DFT results

According to rev-vdW-DF2//r²SCAN+rVV10, the reaction O-H* + Mo(PhEt)2 → O-Mo(PhEt)(PhEt·H)* (Mo(PhEt)2 = bis(ethylbenzene)molybdenum) at a full inhibitor layer of butylphosphonic acid (bound by BuPO3H2 + OH* → PC4H10O3* + H2O; 3.4 per nm²), less one molecule per cell, on OH-terminated amorphous SiO2 (4.1 OH nm⁻²) (slab cell with a surface area of 1.45 nm²) (remark: not checked against measurements; a spectator ligand has slipped on or left its metal; an unconfirmed saddle; one patch of a glass that a learned potential made; the slab has a lower form) has a transition-state energy relative to the separated reactants of 2.19 eV, a transition-state energy relative to the adsorbed state of 2.91 eV and an increase in TS energy caused by the inhibitor, relative to the uninhibited surface, each at its best site of 2.24 eV.